Computed values

Compound; Symmetry; System; Method; Result
ordered Sn0.25Si0.25Ge0.5; R3m, No. 160; (0001) plane strained biaxially by -1%; DFT (r2SCAN); near-Fermi-level density of states (DOS, window half-width ≈ 0.2 eV) 0.035 states/eV per atom
TiNbRh4; F-43m; -; WC; near-Fermi-level density of states (DOS, window half-width ≈ 0.2 eV) 1.441 states/eV per atom
Pt3Zn5; Pmm2; +1.5% biaxial strain in the (001) plane; DFT (PBE); "near-Fermi-level density of states (DOS, window half-width ≈ 0.2 eV) 0.342 states/eV per atom; strain energy 3.971 meV atom⁻¹; half-trace of the in-plane stress tensor (compression negative) 2.923 GPa"
Mg2Ag3In3; P-6m2, No. 187; -; DFT (LDA); near-Fermi-level density of states (DOS, window half-width ≈ 0.2 eV) 0.275 states/eV per atom